DFT results

Formula, Symmetry, System, Theory, Remark, Result, expt.
CoPS (cobalt phosphosulphide), "P2_1/c, #14", "(0 0 1)-oriented surface, 13.3 Å thick film", vdW-DF3-opt1, -, ionization potential 5.17 eV, -
SnB2O3F2, "P31m, #157", "Li_Sn, 1 out of 8", HSE06 hybrid DFT, doubtful: it includes the strain energy of another functional's geometry, energy of substitution 0.32 eV, -
InI2 (indium(I) tetraiodoindate(III)), -, "slab cut parallel to the (001) plane, film thickness ~11 Å", r2SCAN meta-GGA, -, ionization potential 6.22 eV, -
Ga3B2P3Sb2, "R3m, #160", "(11-20)-oriented surface, 3.8 Å thick film", vdW-DF2, -, ionization potential 5.42 eV, -
Fe5Co6Al, "Immm, #71", "(0 0 1)-oriented surface, 17.9 Å thick film", DFT (PBEsol), -, theoretical band-gap energy 0.00 eV, -
CdGa4O7, "C2/c, #15", "neutral v_Ga (site 2 of 2), 24-atom supercell, referenced to the pure elements", DFT (PBEsol), -, ΔE_f 9.90 eV, -
Ti4CoNiAl5, "Pm, #6", -, HSEsol, -, theoretical band-gap energy 0.00 eV, -
TiV2Ir, "F-43m, #216", -, vdW-DF2, -, "near-Fermi-level density of states (DOS, window half-width ≈ 0.4 eV) 0.842 states/eV per atom", -
TaNiAl2, P4/mmm, -, r2SCAN meta-GGA, -, "near-Fermi-level density of states (DOS, window half-width ≈ 0.2 eV) 0.432 states/eV per atom; mean Fermi speed 4.523 10⁵ m/s", -
cubic pyrochlore calcium pyrotantalate, -, "Se_O (next to 2 Ta), 1 out of 28", HSE06 hybrid DFT, -, cell length a 10.55 Å; mean dopant-site bond length (CN = 2) 2.428 Å; volume change per atom 3.489 %, -
Ti2AlC MAX phase, P63/mmc, "Sn substituting for Al, 5.56% Sn", r2SCAN meta-GGA, -, "near-Fermi-level density of states (DOS, window half-width ≈ 0.4 eV) 0.368 states/eV per atom", -
LiTaO3, Cmcm, -, HSEsol, -, theoretical band-gap energy 5.19 eV, LiTaO3 (R3c): band gap = 4.8 eV